We ran DFT (r2SCAN) on Y$_2$Ru$_5$GeSi$_2$ (P4/mbm) and found that its EFG tensor eigenvalue V$_{zz}$ for Si is -0.60 ×10²¹ V/m² and its EFG asymmetry parameter η at the Si site is 0.28.

We ran r²SCAN+rVV10 on Tm$_2$NCl$_3$ (C2/m) and found that its EFG tensor eigenvalue V$_{zz}$ for N is 1.75 ×10²¹ V/m², its EFG asymmetry parameter η at the N site is 0.38, its N quadrupolar coupling constant C$_Q$ (absolute value) is 0.867 MHz and its highest nuclear quadrupole resonance frequency of nitrogen is 0.733 MHz.

When MgIn$_6$Ga$_8$ (R$\bar{3}$) is calculated with DFT (r2SCAN), the EFG tensor eigenvalue V$_{zz}$ for Mg is 1.67 ×10²¹ V/m², the EFG asymmetry parameter η at the Mg site is 0.00, the Mg quadrupolar coupling constant C$_Q$ (absolute value) is 8.04 MHz, the highest nuclear quadrupole resonance frequency of magnesium is 2.41 MHz, the EFG tensor eigenvalue V$_{zz}$ for In is 3.46 ×10²¹ V/m² and the EFG asymmetry parameter η at the In site is 0.90.

We ran r²SCAN+rVV10 on Cs$_3$RuO$_3$ (Cmcm) and found that its EFG tensor eigenvalue V$_{zz}$ for Ru is -19.2 ×10²¹ V/m², its EFG asymmetry parameter η at the Ru site is 0.41, its Ru quadrupolar coupling constant C$_Q$ (absolute value) is 214 MHz and its highest nuclear quadrupole resonance frequency of ruthenium is 62.2 MHz.